{"compound": "LiPtTe", "space_group": "F-43m", "method": "DFT (r2SCAN)", "electron-phonon-coupling-weighted log-average phonon energy [meV]": 9.5, "r2SCAN London penetration depth λ_L in the clean limit [nm]": 44, "clean-limit coherence length (r2SCAN) [nm]": 294, "Fermi-surface variation of the superconducting energy gap Δ calculated with r2SCAN [%]": 24, "r2SCAN product λ⟨ω²⟩ of EPC constant and mean square phonon frequency [meV²]": 153}
{"compound": "LiMgPtAl", "space_group": "F-43m", "method": "DFT-PBEsol", "electron-phonon-coupling-weighted log-average phonon energy [meV]": 17.2, "twice the first moment of the Eliashberg function α²F(ω) [meV²]": 207}
{"compound": "La2Cu", "space_group": "C2/m", "method": "DFT-PBEsol", "electron-phonon-coupling-weighted log-average phonon energy [meV]": 7.0, "clean-limit London penetration depth [nm]": 79, "intrinsic coherence length ξ_0 [nm]": 46, "superconducting gap variation over the Fermi surface [%]": 23, "twice the first moment of the Eliashberg function α²F(ω) [meV²]": 71}
{"compound": "MgAl3", "space_group": "Pm-3m", "method": "DFT-PBEsol", "electron-phonon-coupling-weighted log-average phonon energy [meV]": 23.7, "clean-limit London penetration depth [nm]": 24, "intrinsic coherence length ξ_0 [nm]": 3014, "twice the first moment of the Eliashberg function α²F(ω) [meV²]": 281}